| formula | symmetry | functional | result |
|---|---|---|---|
| C3Ga2Zr5 | R-3m | DFT (r2SCAN) | ΔHf -0.9 eV per atom |
| Cu2S5W | C2/m | SOGGA11 | D(E) averaged from about 0.4 eV below to about 0.4 eV above EF 0.465 states/eV per atom |